With transition-state theory on rev-vdW-DF2//r2SCAN+rVV10, we obtain for the reaction Mo(C6H6)2 → Mo(C6H6)* + C6H6 on amorphous Ta2O5 with 4.7 OH per nm² (1.27 nm² cell, gas at 10 Pa) (remark: this method missed its lab check on sticking probabilities; a lower path may exist; a structure isn't fully relaxed; one patch of a glass that a learned potential made; the products lie above the transition state; the slab has a lower form; with estimated vibrations) a log k (base 10, k in s⁻¹) for the surface reaction from the adsorbed state at 250 °C of -4.8. Calculations on the reaction Hf(NMe2)4 → Hf(NMe2)3* + NMe2* (Hf(NMe2)4 = tetrakis(dimethylamido)hafnium) at a full inhibitor layer of iodoethane (bound by EtI → C2H5* + I*; 2.7 per nm²), less one molecule per cell, on bare Cu(111) (1.48 nm² cell, gas at 10 Pa) with transition-state theory on rev-vdW-DF2//r2SCAN+rVV10 (remark: not checked against measurements; the inhibitors move aside, over an unknown barrier; with estimated vibrations) yield a log k (base 10, k in s⁻¹) for the surface reaction from the adsorbed state at 250 °C of -3.6. Calculations on the reaction Hf(NMe2)4 → Hf(NMe2)3* + NMe2* (Hf(NMe2)4 = tetrakis(dimethylamido)hafnium) at a full inhibitor layer of methanesulfonic acid (bound by MeSO3H → CH3SO3* + ½ H2; 6.1 per nm²) on bare tungsten(110) (supercell area 1.48 nm², p_gas = 10 Pa) with transition-state theory on optB88-vdW//r2SCAN+rVV10 (remark: not checked against measurements; an inhibitor lifts off the surface, over an unknown barrier; from a constrained structure, not a true saddle; includes a rearrangement of the surface; the inhibitors move aside, over an unknown barrier; with estimated vibrations) yield a log k (base 10, k in s⁻¹) for the surface reaction from the adsorbed state at 250 °C of -29.7. Calculations on the reaction N-H* + Hf(OiPr)4 → N-Hf(OiPr)3* + iPrOH (Hf(OiPr)4 = tetraisopropoxohafnium) on OH- and NH-terminated β-Si3N4(0001) (6.0 OH/nm², 6.0 NH/nm²) (supercell area 1.50 nm², p_gas = 10 Pa) with transition-state theory on rev-vdW-DF2//r2SCAN+rVV10 (remark: this method missed its lab check on sticking probabilities; a lower path may exist; the slab has a lower form; with estimated vibrations) yield a log k (base 10, k in s⁻¹) for the surface reaction from the adsorbed state at 250 °C of 1.7. With transition-state theory on ωB97M-V//r2SCAN+rVV10, we obtain for the reaction [C2H2N3]* + HfCl4 → Cl* + [C2H2N3]HfCl3 at a full inhibitor layer of 1,2,4-triazole (bound by triazole + OH* → C2H2N3* + H2O; 3.4 per nm²), less one molecule per cell, on OH-terminated amorphous SiO2 (4.1 OH nm⁻²) (supercell area 1.45 nm², p_gas = 10 Pa) (remark: not checked against measurements; one patch of a glass that a learned potential made; the slab has a lower form; with estimated vibrations) a log k (base 10, k in s⁻¹) for the surface reaction from the adsorbed state at 250 °C of -3.1. Calculations on the reaction O-H* + Hf(MeCp)2Me2 → O-Hf(MeCp)Me2* + MeCpH (Hf(MeCp)2Me2 = dimethylbis(methylcyclopentadienyl)hafnium) on OH-terminated amorphous TiO2 (4.1 OH nm⁻²) (supercell area 1.46 nm², p_gas = 10 Pa) with transition-state theory on optB88-vdW//r2SCAN+rVV10 (remark: r2SCAN+rVV10 missed its lab check on sticking probabilities; an upper limit; one patch of a glass that a learned potential made; with estimated vibrations) yield a log k (base 10, k in s⁻¹) for the surface reaction from the adsorbed state at 250 °C of 2.3. With transition-state theory on ωB97M-V//r2SCAN+rVV10, we obtain for the reaction HfCl4 → HfCl3* + Cl* at a full inhibitor layer of methanesulfonic acid (bound by MeSO3H + OH* → CH3SO3* + H2O; 4.2 per nm²), less one molecule per cell, on OH-terminated amorphous HfO2 (6.7 OH nm⁻²) (supercell area 1.19 nm², p_gas = 10 Pa) (remark: not checked against measurements; one patch of a glass that a learned potential made; the reference layer relaxed to a lower form; with estimated vibrations) a log k (base 10, k in s⁻¹) for the surface reaction from the adsorbed state at 250 °C of 3.9. Calculations on the reaction Ru(tmm)(CO)3 → Ru(tmm)(CO)3* (between the inhibitors; Ru(tmm)(CO)3 = tricarbonyl(trimethylenemethane)ruthenium) at a full inhibitor layer of benzaldehyde (bound by benzaldehyde → C7H5O* + ½ H2; 2.5 per nm²), less one molecule per cell, on bare ruthenium(0001) (supercell area 1.57 nm², p_gas = 10 Pa) with transition-state theory on rev-vdW-DF2//r2SCAN+rVV10 (remark: not checked against measurements; from a constrained structure, not a true saddle; the inhibitors move aside, over an unknown barrier; the top may be a constrained point on the way into the layer; with estimated vibrations) yield a log k (base 10, k in s⁻¹) for the surface reaction from the adsorbed state at 250 °C of 6.7. Calculations on the reaction O-[C4H12NSi]* + MoO2Br2 → O-MoOBr2(O[C4H12NSi])* at a full inhibitor layer of bis(dimethylamino)dimethylsilane (bound by SiMe2(NMe2)2 + H* → SiC4H12N* + C2H7N; 1.8 per nm²) on OH-terminated amorphous Al2O3 (7.2 OH nm⁻²) (supercell area 1.11 nm², p_gas = 10 Pa) with transition-state theory on optB88-vdW//r2SCAN+rVV10 (remark: not checked against measurements; from a constrained structure, not a true saddle; one patch of a glass that a learned potential made; the slab has a lower form; with estimated vibrations) yield a log k (base 10, k in s⁻¹) for the surface reaction from the adsorbed state at 400 °C of -4.5. Calculations on the reaction [C2H3O2]* + Hf(NMe2)4 → NMe2* + [C2H3O2]Hf(NMe2)3* (Hf(NMe2)4 = tetrakis(dimethylamido)hafnium) at a full inhibitor layer of acetic acid (bound by AcOH → C2H3O2* + ½ H2; 6.8 per nm²) on bare cobalt(0001) (supercell area 1.47 nm², p_gas = 10 Pa) with transition-state theory on rev-vdW-DF2//r2SCAN+rVV10 (remark: not checked against measurements; from a constrained structure, not a true saddle; with estimated vibrations) yield a log k (base 10, k in s⁻¹) for the surface reaction from the adsorbed state at 250 °C of -21.9. Calculations on the reaction O-H* + Ru(tmm)(CO)3 → O-Ru(CO)3(tmm·H)* (Ru(tmm)(CO)3 = tricarbonyl(trimethylenemethane)ruthenium) at a full inhibitor layer of acetic acid (bound by AcOH + OH* → C2H3O2* + H2O; 3.8 per nm²), less one molecule per cell, on OH-terminated disordered RuO2 layer on Ru(0001) at 3.8 OH/nm², modelling native ruthenium oxide (supercell area 1.57 nm², p_gas = 10 Pa) with transition-state theory on optB88-vdW//r2SCAN+rVV10 (remark: not checked against measurements; its electronic state is in doubt; one patch of a glass that a learned potential made; other bonds change too; the reference layer relaxed to a lower form; with estimated vibrations) yield a log k (base 10, k in s⁻¹) for the surface reaction from the adsorbed state at 250 °C of 1.0. Calculations on the reaction O-H* + HfCl4 → O-HfCl3* + HCl at a full inhibitor layer of butylphosphonic acid (bound by BuPO3H2 + OH* → PC4H10O3* + H2O; 4.5 per nm²), less one molecule per cell, on m-ZrO2(-111) hydroxylated with 4.5 bridging OH nm⁻² (supercell area 1.33 nm², p_gas = 10 Pa) with transition-state theory on rev-vdW-DF2//r2SCAN+rVV10 (remark: not checked against measurements; from a constrained structure, not a true saddle; the reference layer relaxed to a lower form; the true top may be higher; with estimated vibrations) yield a log k (base 10, k in s⁻¹) for the surface reaction from the adsorbed state at 250 °C of 3.5.